## L21 Co2MnSn
DFT (PBE) results
lowest E_f (antisite pair): 1.33 eV

## tetragonal RhZr2N2 [No. 139]
DFT (PBEsol) results
lowest E_f (antisite pair): 6.11 eV